Simulation summary

* clean α-Al<sub>2</sub>O<sub>3</sub>(0001) surface, O atom (bonded to C and Si, and to Al of the surface) of intact adsorbed SiMe3(OMe), coverage 0.73 per nm²: r²SCAN on r²SCAN+rVV10 geometries (remark: at best metastable, as a reacted form is lower) initial-state Bader charge of O (no core hole) -1.44 e, O Bader charge (core-hole state, incl. hole charge) -0.84 e, Bader electron gain ΔN of the adsorbate in response to core ionization (overestimates the transferred charge) 0.10
* hydroxylated m-HfO<sub>2</sub>(-111) with terminal and bridging OH coverages of 2.3 and 2.3 nm⁻², surface O atom (bonded to 3 Hf, and to Hf of the adsorbate; 1.3 Å below the adsorbate-free surface's top heavy atom) beside reacted Hf(NMe2)4 (split into C6H18HfN3 (on Hf and O) and C2H7N (with H from the slab, with no bond to the surface)), coverage 0.76 per nm²: r²SCAN on r²SCAN+rVV10 geometries (remark: other products may be lower) initial-state Bader charge of O (no core hole) -1.37 e, O Bader charge (core-hole state, incl. hole charge) -0.83 e
* α-quartz silica (P3<sub>2</sub>21), Ge<sub>Si</sub>–O<sub>i</sub> pair, charge 0, atom: O with 1 O at 1.48 Å and 1 Ge at 1.77 Å, bonded to the defect's own O: DFT-r2SCAN ground-state partial charge on oxygen from Bader analysis -0.67 e, change in O Bader charge relative to the perfect crystal 0.96 e
* bare a-InGaZnO<sub>4</sub>, surface O atom (bonded to Ga, Zn and In, and to Si of the adsorbate; 1.8 Å below the adsorbate-free surface's top heavy atom) beside intact adsorbed SiF4, coverage 0.86 per nm²: r²SCAN on r²SCAN+rVV10 geometries (remark: one small patch, and a learned potential made the glass) initial-state Bader charge of O (no core hole) -1.39 e, O Bader charge (core-hole state, incl. hole charge) -0.86 e